Simulation summary

1. B20 PtAl in P213, +0.8% (111) biaxial strain: r2SCAN average DOS within approximately ±0.2 eV of the Fermi level 0.196 states/eV per atom, ΔE vs. the undeformed cell 1.856 meV/atom, mean in-plane stress σ∥ (positive = tensile) 2.488 GPa
2. AuCrO2 in R-3m, on the lattice of AuNiO2: SevenNet-0 (machine-learned potential) frequency of the lowest Γ-point optical mode (negative values denote imaginary frequencies) 89.05 cm-1